Computed values

We ran DD-PBE0 on HSE06 geometries on interstitial Zr in monoclinic ZrO2 (P21/c) (charge +3, spin 1/2, about C1 symmetry, nucleus: Zr with 7 O at 2.01 to 2.36 Å and 1 Zr at 2.57 Å, 2.57 Å from the atom with the most spin) (remark: hardly checked against measurements for such a metal; the orbital term is left out, and may be large; the isotropic part lacks core polarization) and found that its ⁹¹Zr anisotropic hyperfine coupling constant b (A∥ = a + 2b) is -17.0 MHz.